Simulation summary

adsorbed iridium cluster of 3 atoms on graphene, unreacted with the surface by GGA-PBEsol (remark: the same calculation in r2SCAN+rVV10 missed its lab check) → energy of the heaped or upright form less the flat-lying form -0.03 eV
tungsten cluster (n = 3) on a bare GaN(10-10) substrate, unreacted with the surface by r2SCAN+rVV10 (remark: this method missed its lab check) → energy of the heaped or upright form less the flat-lying form 1.14 eV
a 4-atom Ti cluster on monolayer WS2, unreacted with the surface by GGA-PBEsol (remark: the same calculation in r2SCAN+rVV10 missed its lab check) → energy of the heaped or upright form less the flat-lying form 0.22 eV
rhodium cluster (n = 4) on a bare TiN(100) substrate, unreacted with the surface by r2SCAN+rVV10 (remark: this method missed its lab check) → energy of the heaped or upright form less the flat-lying form -0.08 eV
Ag(111)-supported Al6 cluster, unreacted with the surface by r2SCAN+rVV10 (remark: this method missed its lab check) → energy of the heaped or upright form less the flat-lying form 0.62 eV
3-atom Ag cluster on Ru(0001), with a full layer of H in fcc hollows, unreacted with the surface by GGA-PBEsol (remark: the same calculation in r2SCAN+rVV10 missed its lab check) → energy of the heaped or upright form less the flat-lying form 0.31 eV
Pd_6 cluster on 1L-MoS$_2$, unreacted with the surface by rev-vdW-DF2 (remark: the same calculation in r2SCAN+rVV10 missed its lab check) → energy of the heaped or upright form less the flat-lying form 0.08 eV
Cu(111)-supported Nb5 cluster, unreacted with the surface by r2SCAN+rVV10 (remark: this method missed its lab check) → energy of the heaped or upright form less the flat-lying form 0.43 eV
Ir_5 cluster adsorbed on the α-cristobalite SiO$_2$(101) surface at a coverage of 4.9 single silanols/nm², unreacted with the surface by r2SCAN+rVV10 (remark: this method missed its lab check; may include a change of the surface itself; rests on an intact structure that is metastable against reacting with the surface; the program warned about an electronic state; the flat form isn't level) → energy of the heaped or upright form less the flat-lying form -0.21 eV
W(110)-supported Cu3 cluster, unreacted with the surface by RPBE (remark: the same calculation in r2SCAN+rVV10 missed its lab check) → energy of the heaped or upright form less the flat-lying form 1.35 eV
platinum cluster (n = 2) on a bare TaC(100) substrate, unreacted with the surface by RPBE (remark: the same calculation in r2SCAN+rVV10 missed its lab check) → energy of the heaped or upright form less the flat-lying form 1.17 eV
a 6-atom Cu cluster on β-Si3N4(0001) with 6.0 Si-H and 6.0 NH per nm², unreacted with the surface by HSE06+D3(BJ)//r2SCAN+rVV10 (remark: the same calculation in r2SCAN+rVV10 missed its lab check; rests on an intact structure that is metastable against reacting with the surface; the flat form isn't level) → energy of the heaped or upright form less the flat-lying form -0.52 eV
W_3 on Si(111) terminated with 1 ML CH$_3$, counted as one CH$_3$ per top Si atom, unreacted with the surface by GGA-PBEsol (remark: the same calculation in r2SCAN+rVV10 missed its lab check; may include a change of the surface itself; rests on an intact structure that is metastable against reacting with the surface; the flat form isn't level) → energy of the heaped or upright form less the flat-lying form -0.15 eV
6-atom Cu nucleus on F-covered α-Al$_2$O$_3$(0001) with an areal density of 15.3 bridging F atoms per nm², unreacted with the surface by r2SCAN+rVV10 (remark: this method missed its lab check) → energy of the heaped or upright form less the flat-lying form -0.06 eV
cluster of 6 Ru atoms on the bare monoclinic HfO$_2$(-111) surface, unreacted with the surface by GGA-PBEsol (remark: the same calculation in r2SCAN+rVV10 missed its lab check) → energy of the heaped or upright form less the flat-lying form -1.76 eV
copper cluster (n = 5) on a bare AlN(10-10) substrate, unreacted with the surface by rev-vdW-DF2 (remark: the same calculation in r2SCAN+rVV10 missed its lab check) → energy of the heaped or upright form less the flat-lying form 0.25 eV
molybdenum cluster (n = 3) on a bare RuO$_2$(110) substrate, unreacted with the surface by r2SCAN+rVV10 (remark: this method missed its lab check; rests on an intact structure that is metastable against reacting with the surface; the slab's magnetism may be an artefact) → energy of the heaped or upright form less the flat-lying form 1.90 eV
3-atom Co cluster on a single sheet of h-BN, unreacted with the surface by GGA-PBEsol (remark: the same calculation in r2SCAN+rVV10 missed its lab check) → energy of the heaped or upright form less the flat-lying form -0.04 eV
a 2-atom Fe cluster on monolayer WSe2, unreacted with the surface by r2SCAN+rVV10 (remark: this method missed its lab check; rests on an intact structure that is metastable against reacting with the surface; the flat form isn't level) → energy of the heaped or upright form less the flat-lying form -0.06 eV
nickel cluster (n = 2) on a bare MgO(100) substrate, unreacted with the surface by GGA-PBEsol (remark: the same calculation in r2SCAN+rVV10 missed its lab check) → energy of the heaped or upright form less the flat-lying form 0.44 eV
supported Pt_3 cluster on bare β-phase Mo$_2$N(001), unreacted with the surface by RPBE (remark: the same calculation in r2SCAN+rVV10 missed its lab check; rests on an intact structure that is metastable against reacting with the surface; the flat form isn't level) → energy of the heaped or upright form less the flat-lying form 1.63 eV
Ir(111)-supported Ta6 cluster, unreacted with the surface by RPBE (remark: the same calculation in r2SCAN+rVV10 missed its lab check; a larger cell may hold a lower, longer shape) → energy of the heaped or upright form less the flat-lying form 0.66 eV
Bi_4 on clean distorted-cubic TaN(100), unreacted with the surface by r2SCAN+rVV10 (remark: this method missed its lab check; the slab's magnetism may be an artefact; a soft, vacancy-free slab, unlike the real crystal) → energy of the heaped or upright form less the flat-lying form 1.05 eV
Ti(0001)-supported W4 cluster, unreacted with the surface by GGA-PBEsol (remark: the same calculation in r2SCAN+rVV10 missed its lab check; the program warned about an electronic state; the slab's magnetism may be an artefact) → energy of the heaped or upright form less the flat-lying form 1.72 eV